1. intermetallic Ti3Ru2Cu (P4/mmm), neutral antisite Ti on the Ru sublattice, 24-atom host supercell: vdW-DF3-opt2 density of states within about 0.4 eV of the Fermi energy 0.913 states/eV per atom
2. intermetallic IrPt3 (Pm-3m), neutral vacant Ir site, 32-atom host supercell: BEEF-vdW density of states within about 0.4 eV of the Fermi energy 1.501 states/eV per atom
3. intermetallic V8W (I4/mmm), Nb incorporated on the vanadium sublattice (14-fold site), substituted fraction x = 1/24: HSE06 density of states within about 0.4 eV of the Fermi energy 1.019 states/eV per atom
4. intermetallic MgIrAgIn (F-43m): MS0 density of states within about 0.4 eV of the Fermi energy 0.383 states/eV per atom
5. intermetallic Ru4Rh3Ni (P-6m2): HSE06 density of states within about 0.4 eV of the Fermi energy 0.830 states/eV per atom
6. intermetallic TiV2Ir (P4_2/mmc), neutral antisite vanadium on the Ir sublattice, 32-atom host supercell: N12 density of states within about 0.4 eV of the Fermi energy 0.981 states/eV per atom
7. intermetallic Sr5Ca2 (C2/m), neutral vacant Sr site (site 3 of 3), 28-atom host supercell: PBEsol density of states within about 0.4 eV of the Fermi energy 1.344 states/eV per atom
8. HfMoSi (Pnma), neutral C interstitial, 24-atom cell: r2SCAN density of states within about 0.4 eV of the Fermi energy 0.449 states/eV per atom
9. intermetallic HfTiNi4 (F-43m): r2SCAN density of states within about 0.4 eV of the Fermi energy 1.019 states/eV per atom
10. ThSi2-type YSi2 (I41/amd), Cd substituting for Y, 1 in 18: PBEsol density of states within about 0.4 eV of the Fermi energy 0.430 states/eV per atom
11. vanadium ruthenium silicide VRu2Si (P4_2/mmc): HLE17 density of states within about 0.4 eV of the Fermi energy 0.573 states/eV per atom, spin polarisation of the electronic states near the Fermi level 69.41 %, maximum local spin moment 1.742 Bohr magnetons
12. intermetallic Nb2Pd9Bi (P4/mmm), neutral vacant Nb site, 24-atom host supercell: PBEsol density of states within about 0.4 eV of the Fermi energy 0.481 states/eV per atom
13. magnesium scandium bromide MgSc2Br6 (C2/m), neutral Sc self-interstitial, 27-atom host supercell: rev-vdW-DF2 density of states within about 0.4 eV of the Fermi energy 0.515 states/eV per atom
14. B2 PdAl (Pm-3m), Ga substituting for Pd, 25% Ga: WC density of states within about 0.4 eV of the Fermi energy 0.274 states/eV per atom
15. Zr2RuZn3 (R-3m): r2SCAN+SOC density of states within about 0.4 eV of the Fermi energy 0.831 states/eV per atom
16. Sc2PTe2, two-dimensional crystal: r2SCAN+SOC density of states within about 0.4 eV of the Fermi energy 0.455 states/eV per atom
17. tungsten nitride W2N3, two-dimensional crystal: LDA density of states within about 0.4 eV of the Fermi energy 0.417 states/eV per atom
18. tin germanide Sn5Ge7 (P-4m2), Sb incorporated on the Ge sublattice (site 4 of 4), substituted fraction x = 1/14: HSEsol density of states within about 0.4 eV of the Fermi energy 0.194 states/eV per atom
19. Sn3Ge7Si2 (Cm), neutral Ge vacancy (site 5 of 7), 36-atom cell: MS0 density of states within about 0.4 eV of the Fermi energy 0.179 states/eV per atom
20. intermetallic Pt7Cu (Fm-3m), Ag incorporated on the Cu sublattice, substituted fraction x = 1/4: PBEsol density of states within about 0.4 eV of the Fermi energy 1.170 states/eV per atom
21. SrCu2O3 (Cmmm), C substituting for O (6-fold site), 5.56% C: r2SCAN+rVV10 density of states within about 0.4 eV of the Fermi energy 0.381 states/eV per atom
22. CsCl-type CoSi (Pm-3m), Zn incorporated on the Co sublattice, Zn doping level: 12.5%: r2SCAN+SOC density of states within about 0.4 eV of the Fermi energy 0.504 states/eV per atom, total magnetization of the cell 4.139 Bohr magnetons, maximum local spin moment 0.764 Bohr magnetons, maximum absolute site-resolved orbital moment m_orb 0.016 Bohr magnetons
23. Sc6P3Sb2Bi (C2/m): r2SCAN density of states within about 0.4 eV of the Fermi energy 0.240 states/eV per atom
24. intermetallic Y3Pt8Cu (Cm), neutral antisite Cu on the Pt sublattice (site 1 of 4), 36-atom host supercell: HSE06 density of states within about 0.4 eV of the Fermi energy 0.416 states/eV per atom
25. intermetallic Pt7Ag (Fm-3m), neutral antisite Ag on the Pt sublattice (next to 12 Pt), 32-atom host supercell: PBEsol density of states within about 0.4 eV of the Fermi energy 1.129 states/eV per atom
26. cesium silver lead chloride Cs2AgPbCl6 (I4/m), neutral antisite Ag on the Cl sublattice, 40-atom host supercell: PBEsol density of states within about 0.4 eV of the Fermi energy 0.153 states/eV per atom
27. MoPAs (C2/m), Te substituting for P, 1 in 12: AM05 density of states within about 0.4 eV of the Fermi energy 0.358 states/eV per atom
28. iron gallium silicide Fe3Ga2Si4 (Cmcm): r2SCAN density of states within about 0.4 eV of the Fermi energy 0.304 states/eV per atom
29. CaIrO3 (Cmcm): BLYP density of states within about 0.4 eV of the Fermi energy 0.529 states/eV per atom
30. Te (Pm-3m), Se substituting for Te, 1 in 64: PBEsol density of states within about 0.4 eV of the Fermi energy 0.578 states/eV per atom
31. intermetallic TiTa2Mo5 (I4/mmm), neutral antisite Ti on the Ta sublattice, 32-atom host supercell: HSE06 density of states within about 0.4 eV of the Fermi energy 0.764 states/eV per atom
32. intermetallic Nb14VPt (P4/mmm), Ti incorporated on the Nb sublattice (site 1 of 5), substituted fraction x = 1/28: MS-PBEl density of states within about 0.4 eV of the Fermi energy 1.095 states/eV per atom